First-principles data

interface of Ba0.5Pb0.5Hf0.25Ti0.75O3 with PbSn0.25Ti0.75O3, strained to BiSc0.75In0.25O3 (001) by a dielectric-dependent hybrid with spin–orbit coupling -> VBO (Ba0.5Pb0.5Hf0.25Ti0.75O3 − PbSn0.25Ti0.75O3) -0.325 eV, calculated E_g(Ba0.5Pb0.5Hf0.25Ti0.75O3) 2.81 eV, calculated E_g(PbSn0.25Ti0.75O3) 2.52 eV